First-principles data

Compound & Symmetry & Case & Theory & Remark & Result \\
\hline
anhydrite (CaSO4) & Cmcm & interstitial H & r2SCAN with HSE06 band edges & - & ZPL position for electron capture by a center of charge 0 4.29 eV; relaxation energy E$_{rel}$ (electron capture, initial charge 0) 2.23 eV; average phonon energy for electron capture in charge state 0 86 meV; HR factor S, lower limit (e⁻ capture, charge state 0) 26.0; classical electron capture barrier for charge state 0 0.48 eV; peak photon energy emitted if electron capture by the 0 charge state is radiative 2.06 eV \\
Cu2MgTiS4 & I-42m & Nb on Ti's site, in the growth that favours it most & r2SCAN with HSE06 band edges & further charges may be stable & formation energy with the Fermi level at midgap 0.93 eV \\
hexagonal ordered W$_{0.5}$Mo$_{0.5}$S$_2$ & P$\bar{6}$m2 & S on the W site (SW) & r2SCAN+rVV10 with HSE06 band edges & - & zero-phonon line energy E$_{ZPL}$ for capture of a hole by the defect with charge -1 0.92 eV; lattice relaxation energy for hole capture by the -1 charge state 0.03 eV; free-to-bound emission peak (radiative hole capture, initial q = -1) 0.89 eV; luminescence band width at 300 K for capture of a hole by the defect with charge -1 0.09 eV \\
monoclinic Cu$_3$SnP$_4$O$_{16}$ & Pm & (010) surface, terminated by 2 O, with Cu$_2$P$_2$O$_4$ beneath, from the bulk band edges & r²SCAN & - & ionization energy 8.22 eV \\
BiHgO2Cl & P21/m & - & r2SCAN+rVV10 & - & formation energy per atom -1.05 eV/atom \\
HgCd3Se4 & P-43m & Se vacancy & r2SCAN+rVV10 with HSE06 band edges & - & trap level E$_t$ − E$_v$ (0/2+) 0.69 eV; trap depth E$_c$ − E$_t$ (0/2+) 0.38 eV \\
monoclinic AgTiO$_5$As & C2/c & (100) surface, O-terminated, with O and AgTiOAs beneath & r²SCAN & - & out-of-plane displacement of outer oxygen atoms (positive away from the slab centre) -0.02 Å \\
monoclinic ZnCuY & C2/m & (20$\bar{1}$) surface, Y-terminated, with Zn beneath & r²SCAN & - & direction-averaged surface stress (tensile positive) 1.1 N/m \\
pyrope garnet Al$_2$Mg$_3$Si$_3$O$_{12}$ & - & substitutional Li impurity at the Mg site (LiMg) & HSE & further charges may be stable & trap level E$_t$ − E$_v$ (-/0) 0.85 eV; trap depth E$_c$ − E$_t$ (-/0) 6.21 eV \\
orthorhombic Zn$_4$Ba$_3$Ge$_4$ & Immm & (114) surface, Ge-terminated, with Ge and BaZn beneath & r²SCAN & - & direction-averaged surface stress (tensile positive) 0.4 N/m \\
trigonal V$_2$Ca$_4$O$_9$ & P$\bar{3}$c1 & (0001) surface, Ca-terminated, with 3 O beneath, from the bulk band edges & r²SCAN & - & electron affinity (EA) 1.36 eV \\
W0.85Hf0.15Se2 & P63/mmc & random alloy & r2SCAN+rVV10 & - & energy of mixing 42.0 meV atom⁻¹; ΔH$_{mix}$/[x(1 − x)] 0.988 eV per shared site; net magnetic spin moment μ$_{spin}$ 0.03 μB per atom; density ρ 8.91 g/cm^3; (V − V$_{Vegard}$)/V$_{Vegard}$ -0.7 % \\
Hf3AlN & Cmcm & dilute Y solute & r²SCAN & it replaces Hf & heat of solution ΔH$_{sol}$ at the solubility limit 0.71 eV; change in volume on solute incorporation 7.2 Å³ per solute atom \\
orthorhombic ordered Ga$_{0.2}$Al$_{0.8}$P & Imm2 & native P interstitial ($\mathrm{P_{i}}$) & r2SCAN with HSE06 band edges & - & zero-phonon line energy E$_{ZPL}$ for capture of a hole by the defect with charge 0 1.27 eV; lattice relaxation energy for hole capture by the 0 charge state 1.00 eV \\
Bi$_{1.75}$Cr$_{0.25}$Te$_3$ & R$\bar{3}$m & configurationally random alloy & r2SCAN+rVV10 & - & energy of mixing 9.5 meV atom⁻¹; ΔH$_{mix}$/[x(1 − x)] 0.217 eV per shared site; net magnetic spin moment μ$_{spin}$ 0.15 μB per atom; density ρ 7.43 g/cm^3; (V − V$_{Vegard}$)/V$_{Vegard}$ 0.9 % \\
monoclinic Bi$_2$P$_4$O$_{13}$ & C2/c & substitutional Cl impurity at the O site (ClO), Wyckoff site 8f, x = 0.11, y = 0.49, z = 0.39, optimal growth conditions for forming this defect & r2SCAN with HSE06 band edges & further charges may be stable & ΔE$_f$(q = +1) with the Fermi energy at the VBM -1.88 eV; ΔE$_f$(q = 0) with the Fermi energy at the VBM 2.73 eV; ΔE$_f$(q = -1) with the Fermi energy at the VBM 5.59 eV \\